GaN: GaN with 2 N and 2 H added, in charge state +2, structure 43a6ac
functional: r2SCAN
energy relative to the initial configuration: -4.13 eV

Zr3Hg2H4 (space group I4/mmm), (001) surface
functional: r2SCAN+rVV10
surface energy per unit area: 1.14 J/m^2

monoclinic MgAl6Si3C6O4 (space group C2)
functional: r2SCAN
theoretical density: 3.07 g cm⁻³
cohesive energy E_c: 5.90 eV per atom

H3CO–Si(O)–O–Si–H surface dimer under +1% strain
functional: VASP (PBE, initial state)
O 1s core-level shift: -0.29 eV
Si 2p core-level shift of the left atom: 0.85 eV
shift in 2p binding energy of the Si atom on the right: 0.42 eV

trigonal NaVTeO6 (space group P3)
functional: r2SCAN+U
magnetic moment per atom: 0.00 μ_B/atom

hexagonal TlMgCl3 (space group P6_3/mmc)
functional: r2SCAN+U, scaled to measurement
r2SCAN+U-derived photon energy of Mn(II) emission: 1.75 eV

monoclinic Cs3Cu8Se6 (space group C2/m)
functional: PBE
theoretical density: 5.82 g cm⁻³
decomposition energy (negative if stable): 25 meV/atom
cohesive energy E_c: 3.17 eV per atom
Fermi-level density of states: 0.34 per eV per atom

monoclinic ScOF (space group P2_1/c)
functional: HSE06
theoretical direct gap E_g^dir: 6.56 eV